First-principles data

| compound | symmetry | system | functional | remark | result |
|---|---|---|---|---|---|
| trigonal SnGe4Si | P3m1, no. 156 | substitutional As impurity at the Ge site (next to 1 Si and 3 Sn), substituted fraction x = 1/16 | optB88-vdW | doubtful | substitution energy E_sub -0.06 eV |
| orthorhombic strontium rhodium antimonide (Sr2Rh3Sb4) | Fmmm, no. 69 | - | DFT-PBEsol | - | wavenumber of the lowest-lying optical phonon at the Brillouin zone centre (negative if imaginary) 32.46 1/cm |
| rhombohedral titanium aluminum carbide (Ti2AlC) | R-3m, no. 166 | neutral Ti vacancy, calculated in a cell of 28 atoms | hybrid DFT (HSE06) | - | mean density of states in a window of roughly ±0.4 eV centred on EF 0.368 states/eV per atom |
| cubic gold bismuth arsenide (AuBiAs) | P2_13, no. 198 | neutral antisite Au on the Bi sublattice, 24-atom cell, μi = μi(pure element) | r2SCAN+D3(BJ)-ATM | doubtful: it includes the strain energy of another functional's geometry | formation energy E_f 0.98 eV |
| tetragonal hafnium nickel germanide (Hf4NiGe) | I422, no. 97 | - | r2SCAN-L | doubtful: it includes the strain energy of another functional's geometry | formation energy -0.44 eV atom⁻¹ |
| tetragonal intermetallic LaNb2Al4 | I4/mmm, no. 139 | - | DFT (LDA) | - | mean density of states in a window of roughly ±0.4 eV centred on EF 0.730 states/eV per atom |
| orthorhombic nickel palladium copper silicide (NiPdCu4Si2) | Cmmm, no. 65 | - | PET-OMat-S (machine-learned potential) | - | mean atomic volume 12.2 Å³/atom |
| stannite Cu2HgSiTe4(1 0 0) surface | - | slab thickness = 9.1 Å | hybrid DFT (HSE06) | - | valence band maximum below the vacuum level 5.19 eV |
| NiCuTe | P4/nmm | - | rVV10 | - | theoretical energy band gap 0.00 eV |
| monoclinic K2Al2O3F2 | C2/m, no. 12 | substitutional S impurity at the O site (4-fold site), substituted fraction x = 1/12 | DFT (r2SCAN) | - | substitution energy E_sub 3.23 eV |
| tetragonal cobalt silicide (Co5Si) | P4/mmm, no. 123 | - | DFT-PBEsol | - | wavenumber of the lowest-lying optical phonon at the Brillouin zone centre (negative if imaginary) 137.9 1/cm |
| trigonal intermetallic MoRu5Co | P3m1, no. 156 | - | PET-OMat-S (machine-learned potential) | - | bulk modulus B 261 GPa |
| CoNi2CuAl4 | P4mm | neutral Ni vacancy (site 1 of 2), 32-atom cell, from the pure elements | PET-OMat-S (machine-learned potential) | - | formation energy E_f 1.25 eV |
| hexagonal zirconium tantalum germanide (Zr3Ta2Ge3) | P6_3/mcm, no. 193 | substitutional Y impurity at the Zr site, substituted fraction x = 1/12 | MACE-MPA-0 (machine-learned potential) | - | substitution energy E_sub 0.39 eV |
| rhombohedral chromium gallium aluminum oxide (CrGa2AlO6) | R3, no. 146 | - | DFT (r2SCAN) | - | largest atomic spin magnetic moment 2.564 μ_B |
| SrCuSF | P4/nmm | As substituting for S, 1 in 8 | DFT (r2SCAN) | doubtful | total spin magnetic moment of the cell 0.333 μ_B; largest atomic spin magnetic moment 0.054 μ_B |
| orthorhombic strontium nickel phosphide (SrNi4P2) | Cmmm, no. 65 | (1 1 0) surface, slab thickness = 14.9 Å | SG4 | - | theoretical energy band gap 0.00 eV |
| orthorhombic gold cadmium indium antimonide (Au8CdInSb6) | Immm, no. 71 | - | PET-OMat-S (machine-learned potential) | - | mean atomic volume 23.7 Å³/atom |
| monoclinic intermetallic HfPd5Cu2 | C2/m, no. 12 | neutral Cu vacancy, calculated in a cell of 32 atoms | hybrid DFT (HSE06) | - | mean density of states in a window of roughly ±0.4 eV centred on EF 0.141 states/eV per atom |
| tetragonal intermetallic Ti2Rh | I4/mmm, no. 139 | substitutional Lu impurity at the Ti site, substituted fraction x = 1/18 | PET-OMat-S (machine-learned potential) | - | substitution energy E_sub 0.89 eV |
| monoclinic magnesium cadmium mercury telluride (MgCd3Hg4Te8) | Pm, no. 6 | substitutional Bi impurity at the Hg site (site 1 of 4), substituted fraction x = 1/8 | hybrid DFT (HSE06) | - | theoretical max. energy gap near EF 0.796 eV; theoretical HOMO-LUMO gap 0.000 eV |
| orthorhombic intermetallic Co6CuAg | Pmm2, no. 25 | - | PBEsol+SOC | - | magnetic moment 1.27 μ_B/atom |
| monoclinic yttrium silver lead sulfide (YAgPb2S4) | P2/m, no. 10 | - | TPSS | doubtful: it includes the strain energy of another functional's geometry | formation energy -0.91 eV atom⁻¹ |
| orthorhombic intermetallic Au6AgBi5In4 | Fmmm, no. 69 | - | hybrid DFT (HSE06) | - | theoretical energy band gap 0.00 eV |